{"compound": "Rb2KAs", "space_group": "Fm-3m", "method": "r2SCAN+rVV10", "remark": "without LO-TO splitting", "highest zone-center phonon frequency [cm⁻¹]": 104}
{"compound": "SnCs₂F₆", "space_group": "P3̄m1, No. 164", "method": "DFT-HSE06", "remark": "without LO-TO splitting", "highest zone-center phonon frequency [cm⁻¹]": 560}
{"compound": "WOI₃", "space_group": "Immm, No. 71", "method": "DFT-r2SCAN", "remark": "without LO-TO splitting", "highest zone-center phonon frequency [cm⁻¹]": 490}
{"compound": "LiPO₃", "space_group": "R3̄, No. 148", "method": "r2SCAN+rVV10", "remark": "without LO-TO splitting", "highest zone-center phonon frequency [cm⁻¹]": 1279}